First-principles data

## Zn₃CaSe₄ (space group P4̄3m, no. 215)
DD-r2SCANH results
calculated smallest direct gap: 2.753 eV

## Al₂InNAs₂ (space group P3m1, no. 156), under biaxial strain of -1.5% in the (0001) plane
r2SCANh results
remark: doubtful: the k-mesh, or the interpolation on it, may be too coarse
calculated smallest direct gap: 0.211 eV

## Al₄Te₃SeAt₄ (space group P1, no. 1), at p = 0.5 GPa
r2SCAN+D4 results
calculated smallest direct gap: 1.573 eV

## CO₂ (carbon dioxide) (space group Cc, no. 9)
TM results
calculated smallest direct gap: 7.618 eV

## KRbCsSb (space group F4̄3m, no. 216)
PBEsol+SOC results
calculated smallest direct gap: 0.903 eV

## SnZrRa₂O₆ (space group Fm3̄m, no. 225), under biaxial strain of -1% in the (001) plane
HSE06 hybrid DFT results
calculated smallest direct gap: 5.673 eV

## Zn₂GeTe₄ (space group I4̄2m, no. 121), +0.75% [100] uniaxial strain
B3PW91 results
calculated smallest direct gap: 2.126 eV

## CuAlSnSe4 (space group I-4), +1% biaxial strain in the (001) plane
HSE06 hybrid DFT results
calculated smallest direct gap: 1.810 eV
energy relative to the unstrained cell: 0.651 meV/atom
mean in-plane stress, positive in tension: 0.416 GPa

## Ag₃ScAs₂O₈ (space group C2/m, no. 12), +1% [010] uniaxial strain
HSE06 hybrid DFT results
calculated smallest direct gap: 2.846 eV

## Sr2Ta2O7 (space group Cmcm), at 5 GPa
RS-DDH results
calculated smallest direct gap: 5.127 eV
experiment: Sr2Ta2O7 (Cmcm) at ambient pressure: band gap 4.5 eV

## Mg6GeO8 (space group Fm-3m), at 12 GPa
GGA-PBEsol results
calculated smallest direct gap: 4.700 eV

## GeS₂ (germanium(IV) sulfide) (space group P4₂/nmc, no. 137)
r2SCAN+rVV10 results
calculated smallest direct gap: 1.741 eV

## OsRbCsO₂F₄ (space group Cm, no. 8), under biaxial strain of +3% in the (001) plane
GGA-PBEsol results
calculated smallest direct gap: 1.217 eV

## LiCsTe (space group P6̄m2, no. 187)
HSE12 results
calculated smallest direct gap: 3.146 eV

## HfS₂ (hafnium disulphide) (space group C2/m, no. 12)
GW (G0W0 from r2SCAN) results
calculated smallest direct gap: 2.100 eV

## Hf₂CaSrN₄ (space group P4mm, no. 99)
LC-ωPBE results
calculated smallest direct gap: 7.737 eV

## Pb3SnS4 (space group Amm2), +0.8% biaxial strain in the (001) plane
LDA (VWN) results
calculated smallest direct gap: 0.872 eV

## Nb2FePtSn2 (space group I-42d), +1.5% biaxial strain in the (100) plane
r2SCAN meta-GGA results
calculated smallest direct gap: 0.840 eV

## ZrCaN₂ (space group R3̄m, no. 166)
HLE16 results
calculated smallest direct gap: 1.597 eV

## RhBiI₆ (space group C2, no. 5), -2.25% strain along [100], no Poisson relaxation
rVV10 results
calculated smallest direct gap: 1.042 eV

## NaCl-type cadmium sulphide, under biaxial strain of +3% in the (111) plane
SCAN0 results
calculated smallest direct gap: 3.189 eV
experiment: unstrained CdS (P63mc): band gap 2.4 eV (bulk)

## Al₃InP₃Sb (space group Pmm2, no. 25), (001) biaxial strain, ε∥ = +3%, ε⊥ = 0
r2SCAN-L results
calculated smallest direct gap: 1.145 eV

## Zn₂Mg₃Se₅ (space group I4̄m2, no. 119), +2% [110] uniaxial strain
HISS results
calculated smallest direct gap: 3.378 eV

## GeSi₇ (space group Cm, no. 8), (001) biaxial strain, ε∥ = -2.4%, ε⊥ = 0
GW (G0W0 from r2SCAN) results
calculated smallest direct gap: 1.505 eV

## Zn₅Cd₂MgTe₈ (space group P3m1, no. 156)
HSE06 hybrid DFT results
calculated smallest direct gap: 1.895 eV

## InAuS₂ (space group R3̄m, no. 166)
r2SCAN meta-GGA results
calculated smallest direct gap: 1.474 eV

## AlIn₂AsSb₂ (space group P3m1, no. 156)
HSE06 hybrid DFT results
calculated smallest direct gap: 0.170 eV

## AgPbTeF (space group P4/nmm), at 6 GPa
HSE12s results
calculated smallest direct gap: 2.322 eV

## α-beryllium chloride (space group Ibam, no. 72)
DD-PBE0 results
calculated smallest direct gap: 9.777 eV

## lithium niobate-type magnesium metatitanate
rSCAN results
calculated smallest direct gap: 3.943 eV
experiment: MgTiO3 (geikielite, R-3): band gap 3.7 eV

## ZnMg₃O₄ (space group Pm3̄m, no. 221), -4.5% [111] uniaxial strain
GW (G0W0 from r2SCAN) results
calculated smallest direct gap: 5.944 eV

## Mg3InGaO6 (space group R3m)
DD-r2SCANH results
calculated smallest direct gap: 5.398 eV